## (001) Au6Ag5Ge surface (space group Immm), d_slab = 6.1 Å
DFT-PBEsol results
work function: 4.84 eV

## HgGa2Se2 (space group C2/m)
DFT (r2SCAN) results
hole conductivity effective mass (directional harmonic mean): 0.298 mₑ

## Fe5Si (space group Cmmm)
DFT (r2SCAN) results
remark: doubtful: it relaxed to a cell whose proportions differ from the given one's by over 8%
heat of formation: -0.12 eV atom⁻¹

## MgZrN2, (001) film, about 11 Å thick ({11-20} on the underlying hexagonal axes)
DFT-PBEsol results
unit-cell parameter a: 4.444 Å
unit cell dimension b: 6.404 Å
⟨dNN⟩: 2.066 Å
thickness d from the bottommost to the topmost atom: 9.396 Å

## Pt2PdSe6 (space group P-31m), nanosheet, thickness 1 layer
HSE06+D3(BJ) results
remark: doubtful: it includes the strain energy of another functional's geometry
heat of formation: -0.21 eV atom⁻¹

## BaH4O2Br2 (space group C2/c), neutral vacancy on the H sublattice (V_H) (site 1 of 2), 36 atoms/cell
DFT-PBEsol results
net spin magnetization integrated over the cell: 1 μ_B
largest local spin magnetic moment μ_spin: 0.284 μ_B

## LaCoIrGe2 (space group I-4m2)
PET-OMat-S (machine-learned potential) results
remark: without LO-TO splitting
highest-frequency Γ mode without LO–TO splitting: 257 cm-1

## CaTlI3 (space group P21/m), nanosheet, thickness of 2 layers
rVV10 results
ionization energy: 5.95 eV

## (11-20) BaMgPdAl surface (space group R3m), d_slab = 8.9 Å
mBEEF results
D(E) averaged from about 0.2 eV below to about 0.2 eV above EF: 0.715 states/eV per atom

## (100) KGeNO surface (space group Pca21), d_slab = 11.5 Å
hybrid DFT (HSE06) results
surface energy σ: 0.88 J/m^2

## TiAl2 (space group I4/mmm), Pb dopant on an Al site (Pb_Al), 1 of 18 replaced
DFT (r2SCAN) results
D(E) averaged from about 0.4 eV below to about 0.4 eV above EF: 0.546 states/eV per atom

## BaSr8Ca4 (space group I4/m)
DFT-PBEsol results
volume per atom: 48.8 Å³ per atom

## Ti3Ir4In (space group P4/mmm), Hg dopant on an In site (Hg_In), 1 of 4 replaced
BLYP results
D(E) averaged from about 0.4 eV below to about 0.4 eV above EF: 0.672 states/eV per atom

## pentaniobium trisilicide (Nb5Si3) (space group Fmmm), Pb dopant on a Nb site (Pb_Nb) (4-fold site), 1 of 20 replaced
mBEEF results
remark: doubtful: it includes the strain energy of another functional's geometry
ΔE_sub: 4.92 eV

## Mg2MnCl6 (space group C2/m), nanosheet, thickness 1 layer
PBEsol+SOC results
net magnetic moment μ: 0.56 μB/atom

## Mg2InN (space group R-3m)
hybrid DFT (HSE06) results
remark: doubtful
mean magnitude of the group velocity on the Fermi surface: 8.042 10⁵ m/s